Calculated properties

Crystal; Space group; Theory; Result
BaReOsP2; P4/nmm; PBE; volume 20.5 Å³/atom
GaSb, doped with 10^20.12 cm⁻³ Zn, grown at 695 °C with anion share 0.9; -; HSE (33% exact exchange) with PBEsol spin-orbit shift; acceptor level 0.0106 eV
K3AlH6; P21/c; r2SCAN; theoretical band gap 3.55 eV
tetragonal CsPbBr3; -; HSE06; theoretical least direct gap 2.38 eV